Relaxed structures from a DFT study of V on C's site at the coherent twin boundary on (111) in C (Fd-3m)

They can include metastable forms and reference structures, such as a clean host or a free molecule. Learned potentials proposed many of the starting structures, and made any amorphous part.

A guest at one site (C431V, charge +1), relaxed in r2SCAN:
432
Lattice="7.5515 -4.3599 0 0 8.7197 0 0 0 37.0507" pbc="T T T"
C 3.772 -2.178 1.501
C 6.292 -2.18 1.505
C 0.001 -0.001 1.511
C 2.52 0.001 1.505
C 5.035 -0.001 1.504
C 1.262 2.18 1.505
C 3.781 2.182 1.501
C 6.294 2.177 1.505
C 0.001 4.354 1.501
C 2.518 4.359 1.504
C 5.033 4.361 1.505
C 1.259 6.537 1.505
C 5.027 -2.903 2.013
C 1.26 -0.727 2.02
C 3.776 -0.726 2.018
C 6.293 -0.729 2.018
C 0.001 1.453 2.02
C 2.526 1.457 2.013
C 5.037 1.453 2.018
C 1.26 3.631 2.018
C 3.778 3.634 2.018
C 6.293 3.632 2.02
C 0.001 5.803 2.013
C 2.516 5.812 2.018
C 5.006 -2.891 3.548
C 2.547 1.469 3.548
C 0.001 5.779 3.548
C 1.277 -0.737 3.567
C 3.777 -0.722 3.56
C 6.289 -0.73 3.56
C 5.04 1.45 3.56
C 0.001 1.473 3.567
C 1.264 3.63 3.56
C 3.776 3.638 3.56
C 6.276 3.622 3.567
C 2.514 5.81 3.56
C 6.251 -3.609 4.063
C 2.524 -1.458 4.083
C 5.025 -1.443 4.078
C 3.791 0.729 4.078
C 6.289 0.712 4.078
C 1.303 0.751 4.063
C 0.001 2.913 4.083
C 2.528 2.917 4.078
C 5.029 2.902 4.083
C 1.264 5.072 4.078
C 3.762 5.089 4.078
C 0.001 7.216 4.063
C 6.035 -3.485 5.621
C 2.518 -1.454 5.623
C 5.006 -1.418 5.627
V 0.001 -0.001 5.603
C 3.822 0.734 5.627
C 6.278 0.683 5.627
C 1.518 0.875 5.621
C 0.001 2.906 5.623
C 2.547 2.942 5.627
C 5.035 2.906 5.623
C 1.276 5.043 5.627
C 3.731 5.094 5.627
C 0.001 6.967 5.621
C 3.764 -2.173 6.145
C 5.035 -0.001 6.145
C 3.79 2.187 6.145
C 0.001 4.344 6.145
C 2.518 4.359 6.145
C 6.248 -2.127 6.152
C 2.587 0.012 6.152
C 6.27 2.113 6.152
C 1.305 2.233 6.152
C 4.966 4.372 6.152
C 1.283 6.473 6.152
C 3.772 -2.178 7.689
C 6.285 -2.171 7.69
C 0.001 -0.001 7.675
C 2.531 0.002 7.69
C 5.035 -0.001 7.69
C 1.268 2.189 7.69
C 3.781 2.182 7.689
C 6.29 2.167 7.69
C 0.001 4.354 7.689
C 2.518 4.359 7.69
C 5.023 4.362 7.69
C 1.263 6.527 7.69
C 5.031 -2.905 8.206
C 1.259 -0.727 8.183
C 3.779 -0.727 8.21
C 6.292 -0.725 8.21
C 0.001 1.452 8.183
C 2.522 1.455 8.206
C 5.034 1.45 8.21
C 1.261 3.635 8.21
C 3.774 3.633 8.21
C 6.294 3.633 8.183
C 0.001 5.807 8.206
C 2.519 5.81 8.21
C 5.034 -2.907 9.77
C 1.261 -0.728 9.763
C 3.778 -0.727 9.773
C 6.293 -0.726 9.773
C 0.001 1.454 9.763
C 2.519 1.453 9.77
C 5.035 1.452 9.773
C 1.26 3.634 9.773
C 3.776 3.632 9.773
C 6.292 3.632 9.763
C 0.001 5.811 9.77
C 2.519 5.812 9.773
C 3.777 -2.181 10.288
C 6.294 -2.181 10.284
C 0.001 -0.001 10.278
C 2.518 -0.001 10.284
C 5.035 -0.001 10.289
C 1.259 2.179 10.284
C 3.777 2.179 10.288
C 6.294 2.18 10.284
C 0.001 4.359 10.288
C 2.518 4.359 10.289
C 5.035 4.359 10.284
C 1.26 6.539 10.284
C 3.777 -2.181 11.827
C 6.294 -2.181 11.825
C 0.001 -0.001 11.822
C 2.517 -0.001 11.825
C 5.035 -0.001 11.827
C 1.259 2.179 11.825
C 3.777 2.179 11.827
C 6.294 2.18 11.825
C 0.001 4.359 11.827
C 2.518 4.359 11.827
C 5.036 4.359 11.825
C 1.259 6.54 11.825
C 6.294 -3.634 12.337
C 2.518 -1.454 12.339
C 5.035 -1.454 12.339
C 1.259 0.726 12.337
C 3.776 0.726 12.339
C 6.294 0.726 12.339
C 0.001 2.906 12.339
C 2.518 2.906 12.339
C 5.035 2.906 12.339
C 1.259 5.086 12.339
C 3.777 5.086 12.339
C 0.001 7.266 12.337
C 6.294 -3.634 13.879
C 2.518 -1.454 13.88
C 5.035 -1.454 13.88
C 1.259 0.726 13.879
C 3.776 0.726 13.88
C 6.294 0.726 13.88
C 0.001 2.906 13.88
C 2.518 2.906 13.88
C 5.035 2.906 13.88
C 1.259 5.086 13.88
C 3.777 5.086 13.88
C 0.001 7.266 13.879
C 5.035 -2.907 14.393
C 1.259 -0.727 14.392
C 3.777 -0.727 14.393
C 6.294 -0.727 14.393
C 0.001 1.452 14.392
C 2.518 1.452 14.393
C 5.035 1.453 14.393
C 1.259 3.633 14.393
C 3.777 3.632 14.393
C 6.294 3.633 14.392
C 0.001 5.813 14.393
C 2.518 5.813 14.393
C 5.035 -2.907 15.933
C 1.259 -0.727 15.933
C 3.777 -0.727 15.934
C 6.294 -0.727 15.934
C 0.001 1.453 15.933
C 2.518 1.453 15.933
C 5.035 1.453 15.934
C 1.259 3.633 15.934
C 3.777 3.632 15.934
C 6.294 3.633 15.933
C 0.001 5.813 15.933
C 2.518 5.813 15.934
C 3.777 -2.181 16.447
C 6.294 -2.181 16.447
C 0.001 -0.001 16.447
C 2.518 -0.001 16.447
C 5.035 -0.001 16.447
C 1.259 2.179 16.447
C 3.777 2.179 16.447
C 6.294 2.179 16.447
C 0.001 4.359 16.447
C 2.518 4.359 16.447
C 5.035 4.359 16.447
C 1.259 6.539 16.447
C 3.777 -2.181 17.987
C 6.294 -2.181 17.987
C 0.001 -0.001 17.987
C 2.518 -0.001 17.987
C 5.035 -0.001 17.987
C 1.259 2.179 17.987
C 3.777 2.179 17.987
C 6.294 2.179 17.987
C 0.001 4.359 17.987
C 2.518 4.359 17.987
C 5.035 4.359 17.987
C 1.259 6.539 17.987
C 6.294 -3.634 18.501
C 2.518 -1.454 18.501
C 5.035 -1.454 18.5
C 1.259 0.726 18.501
C 3.777 0.726 18.5
C 6.294 0.726 18.5
C 0.001 2.906 18.501
C 2.518 2.906 18.5
C 5.035 2.906 18.501
C 1.259 5.086 18.5
C 3.777 5.086 18.5
C 0.001 7.266 18.501
C 6.294 -3.634 20.041
C 2.518 -1.454 20.041
C 5.035 -1.454 20.041
C 1.259 0.726 20.041
C 3.777 0.726 20.041
C 6.294 0.726 20.041
C 0.001 2.906 20.041
C 2.518 2.906 20.041
C 5.035 2.906 20.041
C 1.259 5.086 20.041
C 3.777 5.086 20.041
C 0.001 7.266 20.041
C 5.035 -2.907 20.554
C 1.259 -0.727 20.554
C 3.777 -0.727 20.554
C 6.294 -0.727 20.554
C 0.001 1.453 20.554
C 2.518 1.453 20.554
C 5.035 1.453 20.554
C 1.259 3.633 20.554
C 3.777 3.633 20.554
C 6.294 3.633 20.554
C 0.001 5.812 20.554
C 2.518 5.812 20.554
C 5.035 -2.907 22.095
C 1.259 -0.727 22.095
C 3.777 -0.727 22.095
C 6.294 -0.727 22.095
C 0.001 1.453 22.095
C 2.518 1.453 22.095
C 5.035 1.453 22.095
C 1.259 3.633 22.095
C 3.777 3.633 22.095
C 6.294 3.633 22.095
C 0.001 5.812 22.095
C 2.518 5.812 22.095
C 3.777 -2.181 22.608
C 6.294 -2.181 22.608
C 0.001 -0.001 22.608
C 2.518 -0.001 22.608
C 5.035 -0.001 22.608
C 1.259 2.179 22.608
C 3.777 2.179 22.608
C 6.294 2.179 22.608
C 0.001 4.359 22.608
C 2.518 4.359 22.608
C 5.035 4.359 22.608
C 1.259 6.539 22.608
C 3.777 -2.181 24.149
C 6.294 -2.181 24.149
C 0.001 -0.001 24.149
C 2.518 -0.001 24.149
C 5.035 -0.001 24.149
C 1.259 2.179 24.149
C 3.777 2.179 24.149
C 6.294 2.179 24.149
C 0.001 4.359 24.149
C 2.518 4.359 24.149
C 5.035 4.359 24.149
C 1.259 6.539 24.149
C 6.294 -3.634 24.662
C 2.518 -1.454 24.662
C 5.035 -1.454 24.662
C 1.259 0.726 24.662
C 3.777 0.726 24.662
C 6.294 0.726 24.662
C 0.001 2.906 24.662
C 2.518 2.906 24.662
C 5.035 2.906 24.662
C 1.259 5.086 24.662
C 3.777 5.086 24.662
C 0.001 7.266 24.662
C 6.294 -3.634 26.201
C 2.518 -1.454 26.201
C 5.035 -1.454 26.201
C 1.259 0.726 26.201
C 3.777 0.726 26.201
C 6.294 0.726 26.201
C 0.001 2.906 26.201
C 2.518 2.906 26.201
C 5.035 2.906 26.201
C 1.259 5.086 26.201
C 3.777 5.086 26.201
C 0.001 7.266 26.201
C 5.035 -2.907 26.718
C 1.259 -0.727 26.718
C 3.777 -0.727 26.718
C 6.294 -0.727 26.718
C 0.001 1.453 26.718
C 2.518 1.453 26.718
C 5.035 1.453 26.718
C 1.259 3.633 26.718
C 3.777 3.633 26.718
C 6.294 3.633 26.718
C 0.001 5.812 26.718
C 2.518 5.812 26.718
C 5.035 -2.907 28.283
C 1.259 -0.727 28.283
C 3.777 -0.727 28.283
C 6.294 -0.727 28.283
C 0.001 1.453 28.283
C 2.518 1.453 28.283
C 5.035 1.453 28.283
C 1.259 3.633 28.283
C 3.777 3.633 28.283
C 6.294 3.633 28.283
C 0.001 5.812 28.283
C 2.518 5.812 28.283
C 6.294 -3.634 28.8
C 2.518 -1.454 28.8
C 5.035 -1.454 28.8
C 1.259 0.726 28.8
C 3.777 0.726 28.8
C 6.294 0.726 28.8
C 0.001 2.906 28.8
C 2.518 2.906 28.8
C 5.035 2.906 28.8
C 1.259 5.086 28.8
C 3.777 5.086 28.8
C 0.001 7.266 28.8
C 6.294 -3.634 30.339
C 2.518 -1.454 30.339
C 5.035 -1.454 30.339
C 1.259 0.726 30.339
C 3.777 0.726 30.339
C 6.294 0.726 30.339
C 0.001 2.906 30.339
C 2.518 2.906 30.339
C 5.035 2.906 30.339
C 1.259 5.086 30.339
C 3.777 5.086 30.339
C 0.001 7.266 30.339
C 3.777 -2.181 30.852
C 6.294 -2.181 30.852
C 0.001 -0.001 30.852
C 2.518 -0.001 30.852
C 5.035 -0.001 30.852
C 1.259 2.179 30.852
C 3.777 2.179 30.852
C 6.294 2.179 30.852
C 0.001 4.359 30.852
C 2.518 4.359 30.852
C 5.035 4.359 30.852
C 1.259 6.539 30.852
C 3.777 -2.181 32.393
C 6.294 -2.181 32.393
C 0.001 -0.001 32.393
C 2.518 -0.001 32.393
C 5.035 -0.001 32.393
C 1.259 2.179 32.393
C 3.777 2.179 32.393
C 6.294 2.179 32.393
C 0.001 4.359 32.393
C 2.518 4.359 32.393
C 5.035 4.359 32.393
C 1.259 6.539 32.393
C 5.035 -2.907 32.906
C 1.259 -0.727 32.906
C 3.777 -0.727 32.906
C 6.294 -0.727 32.906
C 0.001 1.452 32.906
C 2.518 1.453 32.906
C 5.035 1.453 32.906
C 1.259 3.633 32.906
C 3.777 3.633 32.906
C 6.294 3.633 32.906
C 0.001 5.813 32.906
C 2.518 5.812 32.906
C 5.035 -2.907 34.447
C 1.259 -0.727 34.447
C 3.777 -0.727 34.447
C 6.294 -0.727 34.447
C 0.001 1.452 34.447
C 2.518 1.453 34.447
C 5.035 1.453 34.447
C 1.259 3.632 34.447
C 3.777 3.633 34.447
C 6.294 3.633 34.447
C 0.001 5.813 34.447
C 2.518 5.813 34.447
C 6.294 -3.634 34.96
C 2.518 -1.454 34.96
C 5.035 -1.454 34.96
C 1.259 0.726 34.96
C 3.777 0.726 34.96
C 6.294 0.726 34.96
C 0.001 2.905 34.96
C 2.518 2.906 34.96
C 5.036 2.906 34.96
C 1.259 5.086 34.96
C 3.777 5.086 34.96
C 0.001 7.266 34.96
C 6.294 -3.634 36.502
C 2.517 -1.453 36.5
C 5.035 -1.454 36.501
C 1.259 0.726 36.502
C 3.777 0.726 36.501
C 6.294 0.726 36.501
C 0.001 2.905 36.5
C 2.518 2.906 36.501
C 5.036 2.906 36.5
C 1.259 5.085 36.501
C 3.776 5.086 36.501
C 0.001 7.266 36.502
C 3.775 -2.18 37.013
C 6.294 -2.181 37.014
C 0.001 -0.001 37.016
C 2.518 0 37.014
C 5.035 -0.001 37.014
C 1.259 2.179 37.014
C 3.778 2.18 37.013
C 6.294 2.18 37.014
C 0.001 4.357 37.013
C 2.518 4.359 37.014
C 5.036 4.359 37.014
C 1.259 6.539 37.014

A guest at one site (C431V, charge +1), relaxed in r2SCAN:
432
Lattice="7.5515 -4.3599 0 0 8.7197 0 0 0 37.0507" pbc="T T T"
C 3.776 -2.18 1.501
C 6.293 -2.18 1.504
C 0.001 0 1.51
C 2.517 0 1.51
C 5.034 0 1.501
C 1.259 2.179 1.51
C 3.776 2.18 1.504
C 6.293 2.179 1.501
C 0 4.359 1.501
C 2.518 4.359 1.501
C 5.035 4.36 1.501
C 1.259 6.539 1.504
C 5.034 -2.907 2.013
C 7.55 -2.906 2.024
C 3.777 -0.728 2.016
C 6.292 -0.726 2.013
C 2.519 1.454 2.024
C 5.036 1.453 2.013
C 1.259 3.634 2.016
C 3.777 3.633 2.013
C 6.292 3.632 2.016
C 0 5.812 2.013
C 2.518 5.812 2.013
C 1.259 7.99 2.024
C 1.259 -0.727 3.578
C 3.781 -0.73 3.556
C 6.292 -0.725 3.552
C 0 1.453 3.578
C 2.518 1.453 3.578
C 5.037 1.452 3.552
C 7.55 1.451 3.552
C 1.259 3.638 3.556
C 3.777 3.635 3.552
C 6.288 3.63 3.556
C 2.519 5.811 3.552
C 5.032 5.812 3.552
C 5.039 -1.457 4.069
C 7.548 -1.441 4.068
C 1.259 0.726 4.078
C 3.789 0.723 4.068
C 6.293 0.726 4.068
C 2.521 2.919 4.068
C 5.03 2.903 4.069
C 7.543 2.897 4.068
C 1.259 5.092 4.069
C 3.776 5.086 4.068
C 6.281 5.083 4.068
C 2.526 7.256 4.068
C 5.048 -1.461 5.614
C 7.528 -1.387 5.608
C 3.845 0.713 5.608
C 6.293 0.726 5.615
C 5.021 2.898 5.614
C 7.506 2.852 5.608
C 2.541 2.973 5.608
C 1.259 5.101 5.614
C 3.776 5.086 5.615
C 6.224 5.073 5.608
C 2.563 7.212 5.608
C 6.293 -2.181 6.136
C 2.776 -0.15 6.138
C 5.08 -0.008 6.132
C 7.536 0.043 6.132
C 6.263 2.144 6.132
C 3.776 2.179 6.136
C 1.259 2.478 6.138
C 7.293 4.21 6.138
C 2.534 4.403 6.132
C 4.989 4.351 6.132
C 1.259 6.539 6.136
C 3.806 6.503 6.132
V 1.259 0.726 6.153
C 6.287 -2.177 7.676
C 2.56 -0.025 7.695
C 5.049 -0.004 7.68
C 7.547 0.014 7.68
C 1.259 2.229 7.695
C 3.782 2.183 7.676
C 6.283 2.168 7.68
C 7.509 4.335 7.695
C 2.522 4.374 7.68
C 5.02 4.356 7.68
C 1.259 6.532 7.676
C 3.786 6.528 7.68
C 7.535 -2.897 8.195
C 3.805 -0.744 8.213
C 6.298 -0.724 8.202
C 5.035 1.447 8.202
C 2.534 1.463 8.195
C 7.547 1.455 8.202
C 3.771 3.636 8.202
C 6.264 3.616 8.213
C 1.259 3.666 8.213
C 2.522 5.815 8.202
C 5.034 5.807 8.202
C 1.259 7.973 8.195
C 7.551 -2.906 9.766
C 3.784 -0.732 9.773
C 6.296 -0.727 9.768
C 2.519 1.453 9.766
C 5.034 1.45 9.768
C 7.55 1.455 9.768
C 1.259 3.642 9.773
C 3.774 3.633 9.768
C 6.285 3.628 9.773
C 2.519 5.814 9.768
C 5.035 5.81 9.768
C 1.259 7.991 9.766
C 6.293 -2.18 10.284
C 2.519 -0.002 10.28
C 5.038 -0.001 10.288
C 7.551 0.002 10.288
C 1.259 2.182 10.28
C 3.777 2.18 10.284
C 6.291 2.177 10.288
C 2.518 4.362 10.288
C 5.032 4.359 10.288
C 7.55 4.358 10.28
C 1.259 6.539 10.284
C 3.778 6.537 10.288
C 3.777 -2.181 11.826
C 6.294 -2.181 11.825
C 0 -0.001 11.823
C 2.518 -0.001 11.823
C 5.036 -0.001 11.826
C 1.259 2.18 11.823
C 3.775 2.179 11.825
C 6.292 2.179 11.826
C 0 4.36 11.826
C 2.518 4.36 11.826
C 5.034 4.359 11.826
C 1.259 6.54 11.825
C 6.293 -3.634 12.338
C 2.518 -1.454 12.338
C 5.035 -1.454 12.339
C 1.259 0.726 12.336
C 3.776 0.726 12.338
C 6.293 0.726 12.34
C 0 2.906 12.338
C 2.517 2.906 12.338
C 5.034 2.906 12.339
C 1.259 5.087 12.339
C 3.776 5.086 12.34
C 0 7.266 12.338
C 6.293 -3.634 13.879
C 2.517 -1.453 13.879
C 5.035 -1.454 13.879
C 1.259 0.726 13.878
C 3.776 0.726 13.879
C 6.293 0.726 13.88
C 0.001 2.906 13.879
C 2.517 2.906 13.879
C 5.034 2.906 13.879
C 1.259 5.086 13.879
C 3.776 5.086 13.88
C 0 7.266 13.879
C 5.035 -2.907 14.392
C 1.259 -0.727 14.392
C 3.776 -0.727 14.392
C 6.293 -0.727 14.392
C 0 1.453 14.392
C 2.517 1.453 14.392
C 5.034 1.453 14.392
C 1.259 3.633 14.392
C 3.776 3.633 14.392
C 6.293 3.633 14.392
C 0 5.813 14.392
C 2.517 5.813 14.392
C 5.035 -2.907 15.933
C 1.259 -0.727 15.933
C 3.776 -0.727 15.933
C 6.293 -0.727 15.933
C 0 1.453 15.933
C 2.517 1.453 15.933
C 5.034 1.453 15.933
C 1.259 3.633 15.933
C 3.776 3.633 15.933
C 6.293 3.633 15.933
C 0 5.813 15.933
C 2.517 5.813 15.933
C 3.776 -2.18 16.446
C 6.293 -2.181 16.446
C 0 -0.001 16.446
C 2.517 -0.001 16.446
C 5.035 -0.001 16.446
C 1.259 2.179 16.446
C 3.776 2.179 16.446
C 6.293 2.179 16.446
C 0 4.359 16.446
C 2.517 4.359 16.446
C 5.035 4.359 16.446
C 1.259 6.539 16.446
C 3.776 -2.18 17.987
C 6.293 -2.18 17.987
C 0 -0.001 17.987
C 2.517 -0.001 17.987
C 5.035 -0.001 17.987
C 1.259 2.179 17.987
C 3.776 2.179 17.987
C 6.293 2.179 17.987
C 0 4.359 17.987
C 2.517 4.359 17.987
C 5.035 4.359 17.987
C 1.259 6.539 17.987
C 6.293 -3.634 18.5
C 2.517 -1.454 18.5
C 5.035 -1.454 18.5
C 1.259 0.726 18.5
C 3.776 0.726 18.5
C 6.293 0.726 18.5
C 0 2.906 18.5
C 2.517 2.906 18.5
C 5.035 2.906 18.5
C 1.259 5.086 18.5
C 3.776 5.086 18.5
C 0 7.266 18.5
C 6.293 -3.634 20.041
C 2.517 -1.454 20.041
C 5.035 -1.454 20.041
C 1.259 0.726 20.041
C 3.776 0.726 20.041
C 6.293 0.726 20.041
C 0 2.906 20.041
C 2.517 2.906 20.041
C 5.035 2.906 20.041
C 1.259 5.086 20.041
C 3.776 5.086 20.041
C 0 7.266 20.041
C 5.035 -2.907 20.554
C 1.259 -0.727 20.554
C 3.776 -0.727 20.554
C 6.293 -0.727 20.554
C 0 1.453 20.554
C 2.517 1.453 20.554
C 5.035 1.453 20.554
C 1.259 3.633 20.554
C 3.776 3.633 20.554
C 6.293 3.633 20.554
C 0 5.813 20.554
C 2.517 5.813 20.554
C 5.035 -2.907 22.095
C 1.259 -0.727 22.095
C 3.776 -0.727 22.095
C 6.293 -0.727 22.095
C 0 1.453 22.095
C 2.517 1.453 22.095
C 5.035 1.453 22.095
C 1.259 3.633 22.095
C 3.776 3.633 22.095
C 6.293 3.633 22.095
C 0 5.813 22.095
C 2.517 5.813 22.095
C 3.776 -2.18 22.608
C 6.293 -2.18 22.608
C 0 -0.001 22.608
C 2.517 -0.001 22.608
C 5.035 -0.001 22.608
C 1.259 2.179 22.608
C 3.776 2.179 22.608
C 6.293 2.179 22.608
C 0 4.359 22.608
C 2.517 4.359 22.608
C 5.035 4.359 22.608
C 1.259 6.539 22.608
C 3.776 -2.18 24.148
C 6.293 -2.18 24.148
C 0 -0.001 24.148
C 2.517 -0.001 24.148
C 5.035 -0.001 24.148
C 1.259 2.179 24.148
C 3.776 2.179 24.148
C 6.293 2.179 24.148
C 0 4.359 24.148
C 2.517 4.359 24.148
C 5.035 4.359 24.148
C 1.259 6.539 24.148
C 6.293 -3.634 24.662
C 2.517 -1.454 24.662
C 5.035 -1.454 24.662
C 1.259 0.726 24.662
C 3.776 0.726 24.662
C 6.293 0.726 24.662
C 0 2.906 24.662
C 2.517 2.906 24.662
C 5.035 2.906 24.662
C 1.259 5.086 24.662
C 3.776 5.086 24.662
C 0 7.266 24.662
C 6.293 -3.634 26.201
C 2.517 -1.454 26.201
C 5.035 -1.454 26.201
C 1.259 0.726 26.201
C 3.776 0.726 26.201
C 6.293 0.726 26.201
C 0 2.906 26.201
C 2.517 2.906 26.201
C 5.035 2.906 26.201
C 1.259 5.086 26.201
C 3.776 5.086 26.201
C 0 7.266 26.201
C 5.035 -2.907 26.718
C 1.259 -0.727 26.718
C 3.776 -0.727 26.718
C 6.293 -0.727 26.718
C 0 1.453 26.718
C 2.517 1.453 26.718
C 5.035 1.453 26.718
C 1.259 3.633 26.718
C 3.776 3.633 26.718
C 6.293 3.633 26.718
C 0 5.813 26.718
C 2.517 5.813 26.718
C 5.035 -2.907 28.282
C 1.259 -0.727 28.282
C 3.776 -0.727 28.282
C 6.293 -0.727 28.282
C 0 1.453 28.282
C 2.517 1.453 28.282
C 5.035 1.453 28.282
C 1.259 3.633 28.282
C 3.776 3.633 28.282
C 6.293 3.633 28.282
C 0 5.813 28.282
C 2.517 5.813 28.282
C 6.293 -3.634 28.799
C 2.517 -1.454 28.799
C 5.035 -1.454 28.799
C 1.259 0.726 28.799
C 3.776 0.726 28.799
C 6.293 0.726 28.799
C 0 2.906 28.799
C 2.517 2.906 28.799
C 5.035 2.906 28.799
C 1.259 5.086 28.799
C 3.776 5.086 28.799
C 0 7.266 28.799
C 6.293 -3.634 30.338
C 2.517 -1.454 30.338
C 5.035 -1.454 30.338
C 1.259 0.726 30.338
C 3.776 0.726 30.338
C 6.293 0.726 30.338
C 0 2.906 30.338
C 2.517 2.906 30.338
C 5.035 2.906 30.338
C 1.259 5.086 30.338
C 3.776 5.086 30.338
C 0 7.266 30.338
C 3.776 -2.18 30.852
C 6.293 -2.18 30.852
C 0 -0.001 30.852
C 2.517 -0.001 30.852
C 5.035 -0.001 30.852
C 1.259 2.179 30.852
C 3.776 2.179 30.852
C 6.293 2.179 30.852
C 0 4.359 30.852
C 2.517 4.359 30.852
C 5.035 4.359 30.852
C 1.259 6.539 30.852
C 3.776 -2.18 32.392
C 6.293 -2.181 32.392
C 0 -0.001 32.392
C 2.517 -0.001 32.392
C 5.035 -0.001 32.392
C 1.259 2.179 32.392
C 3.776 2.179 32.392
C 6.293 2.179 32.392
C 0 4.359 32.392
C 2.517 4.359 32.392
C 5.035 4.359 32.392
C 1.259 6.539 32.392
C 5.035 -2.907 32.905
C 1.259 -0.727 32.906
C 3.776 -0.727 32.905
C 6.293 -0.727 32.905
C 0 1.453 32.906
C 2.517 1.453 32.906
C 5.034 1.453 32.905
C 1.259 3.633 32.905
C 3.776 3.633 32.905
C 6.293 3.633 32.905
C 0 5.813 32.905
C 2.517 5.813 32.905
C 5.035 -2.907 34.446
C 1.259 -0.727 34.447
C 3.776 -0.727 34.446
C 6.293 -0.727 34.446
C 0 1.453 34.447
C 2.517 1.453 34.447
C 5.034 1.453 34.446
C 1.259 3.633 34.446
C 3.776 3.633 34.446
C 6.293 3.633 34.446
C 0 5.813 34.446
C 2.517 5.813 34.446
C 6.294 -3.634 34.96
C 2.517 -1.453 34.96
C 5.035 -1.454 34.959
C 1.259 0.726 34.96
C 3.776 0.726 34.96
C 6.293 0.726 34.959
C 0.001 2.906 34.96
C 2.517 2.906 34.96
C 5.034 2.906 34.959
C 1.259 5.086 34.959
C 3.776 5.086 34.959
C 0 7.266 34.96
C 6.294 -3.634 36.501
C 2.517 -1.453 36.501
C 5.035 -1.454 36.499
C 1.259 0.726 36.503
C 3.775 0.726 36.501
C 6.293 0.726 36.499
C 0.001 2.906 36.501
C 2.517 2.906 36.501
C 5.035 2.906 36.499
C 1.259 5.086 36.499
C 3.776 5.086 36.499
C 0 7.266 36.501
C 3.776 -2.18 37.012
C 6.294 -2.181 37.013
C 0.001 0 37.016
C 2.517 0 37.016
C 5.034 -0.001 37.012
C 1.259 2.179 37.016
C 3.776 2.179 37.013
C 6.293 2.18 37.012
C 0 4.359 37.012
C 2.517 4.359 37.012
C 5.035 4.359 37.012
C 1.259 6.54 37.013
